compound	case	functional	result
alpha-Al₂O₃	pair made of zinc substituting for aluminum and an aluminum vacancy (Zn_Al–V_Al), q = -2, S = 1, approximate C1 symmetry	HSE06	spin population summed over all Al atoms -0.02 electrons; spin population summed over all O atoms 2.00 electrons; spin population summed over all Zn atoms 0.02 electrons
aluminum nitride AlN	pair made of boron substituting for aluminum and boron substituting for aluminum (B_Al–B_Al), spin-1/2 center with charge +1 and roughly C1 symmetry	PBEsol on HSE06 geometries	spin population summed over all Al atoms 0.03 electrons; spin population summed over all B atoms 0.00 electrons; spin population summed over all N atoms 0.97 electrons